First-principles data

* B on Ru's site in amorphous Ru50Ta50, mean over sites: RPBE on r2SCAN geometries (remark: not checked against measurements; a learned potential made the glass; only 2 sites gave a value; sites were chosen for an easy hop of the host's atom) jump barrier into an adjacent ruthenium vacancy 1.20 eV
* substitutional yttrium on an ruthenium site in a-Ru50Ta50, mean over sites: DFT (r2SCAN) (remark: not checked against measurements; a learned potential made the glass; some hops end in hardly any well; only 2 sites gave a value; sites were chosen for an easy hop of the host's atom) jump barrier into an adjacent ruthenium vacancy 0.09 eV
* substitutional tungsten on an ruthenium site in a-Ru50Zr50, mean over sites: PBEsol on r2SCAN geometries (remark: not checked against measurements; a learned potential made the glass; sites were chosen for an easy hop of the host's atom) jump barrier into an adjacent ruthenium vacancy 1.24 eV
* substitutional copper on an ruthenium site in a-Ru46W28N26, mean over sites: DFT (r2SCAN) (remark: not checked against measurements; a learned potential made the glass; only 1 site gave a value; sites were chosen for an easy hop of the host's atom) jump barrier into an adjacent ruthenium vacancy 0.28 eV, ΔQ relative to Ru self-diffusion (ΔEm − Eb, vacancy mechanism, Eb > 0 for attraction) -0.54 eV
* substitutional titanium on an ruthenium site in a-Ru37Ta37N26, mean over sites: PBEsol on r2SCAN geometries (remark: not checked against measurements; a learned potential made the glass; only 1 site gave a value; sites were chosen for an easy hop of the host's atom) jump barrier into an adjacent ruthenium vacancy 0.63 eV